Calculated properties

- Ba2Sb2Te5 (P2_1/c, no. 14): DFT-r2SCAN bulk modulus 18 GPa